{"compound": "WO₃ in non-crystalline form", "system": "reaction W-O + NH3 → W-NH2 + H-O of one molecule with one W-O bond, at one 1.69 Å bond picked as typical, with the attacked W bonded to 6 O, and the leaving O to 1 W, with the molecule beside it, before it reacts", "method": "r²SCAN+rVV10", "remark": "a learned potential made the glass; other bonds change too; its cells are open ones, with large voids", "Bader charge of the attacked W [e]": 2.98, "Bader charge of the leaving O [e]": -0.85, "Bader charge of the molecule's N [e]": -1.25, "Bader charge of the transferred H [e]": 0.52}